First-principles data

Calculations on Na2LiAc3Sb3H3 (R32) with DFT-HSE06 yield a calculated band gap of 1.29 eV.
Calculations on Pb₄MgSe₅ (R3̄m) with mTASK yield a calculated band gap of 1.37 eV.
Calculations on NbAl₇ (Fm3̄m) with DFT (LDA) yield a calculated band gap of 0.00 eV.
With DFT-HSE06, we obtain for LiMg₂AlSe₄ (I4̄) a calculated band gap of 3.66 eV.